Task: estimate the r2SCAN-D4/SMD//B3LYP-D4 result for the aqueous cleavage of the Zr-O bond of Zr(OH)3-OZr(OH)3 (a cluster model of ZrO2) by HF (1 further explicit water, etchant at 1 mol/L, a path on which the metal first binds the new group) (remark: this method missed its lab check; includes the metal's uptake of water; the metal may hold too few waters; forms with a further bridge, which can be much lower, were left out).
Answer: Gibbs energy of the reactant complex relative to the separated reactants (25 °C) -22.9 kJ/mol, Gibbs energy of the first transition state relative to the separated reactants (Zr-F forms and H transfer, 25 °C) -16.1 kJ/mol, Gibbs energy of the first intermediate relative to the separated reactants (with the bond whole and a new group other than water on the metal, 25 °C) -77.5 kJ/mol, Gibbs energy of the second transition state relative to the separated reactants (H transfer, 25 °C) -31.7 kJ/mol, Gibbs energy of the second intermediate relative to the separated reactants (with the bond whole and a new group other than water on the metal, 25 °C) -69.8 kJ/mol and Gibbs energy of the product complex relative to the separated reactants (25 °C) -33.9 kJ/mol

Q: What does ωB97M-V/C-PCM//B3LYP-D4 give for the aqueous cleavage of the Si-N bond of Si(OSiH3)2(NH2)-NHSiH3 (a cluster model of silicon oxynitride) by F⁻ with NH4⁺ (3 further explicit waters, etchant at 1 mol/L, its parts already together, associative path) (remark: this method missed its lab check)?
A: The Gibbs energy of the reactant complex relative to the separated reactants (25 °C) is 34.9 kJ/mol, the Gibbs energy of the first transition state relative to the separated reactants (Si-F forms, 25 °C) is 40.6 kJ/mol, the Gibbs energy of the first intermediate relative to the separated reactants (adduct, 25 °C) is 20.8 kJ/mol, the Gibbs energy of the second transition state relative to the separated reactants (H transfer, 25 °C) is 28.6 kJ/mol, the Gibbs energy of the second intermediate relative to the separated reactants (adduct, 25 °C) is 3.7 kJ/mol and the Gibbs energy of the third transition state relative to the separated reactants (Si-O forms, 25 °C) is 38.1 kJ/mol.

Task: estimate the LC-ωPBE-D3(BJ)/SMD//B3LYP-D4 result for Si–Ge bond oxidation in SiH2(GeH3)-GeH3 (SiGe model cluster) by aqueous HO2⁻ (non-concerted oxidation, 1 mol dm⁻³ etchant, no further explicit water molecules) (remark: this method missed its lab check; with so few waters the separated reactants lie too high, so the etchant seems too reactive).
Answer: Gibbs energy of the reactant complex relative to the separated reactants (25 °C) 25.2 kJ/mol, Gibbs energy of the intermediate relative to the separated reactants (adduct, 25 °C) -1.4 kJ/mol, Gibbs energy of the second transition state relative to the separated reactants (Ge-O forms, Si-Ge breaks and O-O breaks, 25 °C) 42.3 kJ/mol and Gibbs energy of the product complex relative to the separated reactants (25 °C) -419.4 kJ/mol

Q: What does ωB97M-V/C-PCM//B3LYP-D4 give for the aqueous cleavage of the Si-Si bond of Si(SiH3)(OH)2-SiH3 (a cluster model of silicon) by water (4 further explicit waters, in pure water, direct path with no adduct) (remark: this method missed its lab check)?
A: The Gibbs energy of the reactant complex relative to the separated reactants (25 °C) is 14.5 kJ/mol, the Gibbs energy of the first transition state relative to the separated reactants (Si-O forms, Si-Si breaks and H transfer, 25 °C) is 95.1 kJ/mol, the Gibbs energy of the intermediate relative to the separated reactants (with the bond broken and a new group on the center, 25 °C) is 78.4 kJ/mol and the Gibbs energy of the product complex relative to the separated reactants (25 °C) is -94.9 kJ/mol.